Crystal, Case, Method, Remark, ¹⁷O quadrupole coupling C_Q (eQV_zz/h) [MHz]
a-Ga-Zn-O (cation ratio Ga:Zn = 5:1), "O atom (bonded to 3 Ga; 3.46 Å from the defect) at an O vacancy (charge 0; the missing O was bonded to 3 Ga; nearest metals Ga at 1.6 Å, Ga at 1.7 Å, Ga at 2.1 Å, Zn at 2.8 Å and Ga at 3.0 Å)", HSE06 on r²SCAN geometries, such values missed their lab check; a learned potential made the glass, 4.39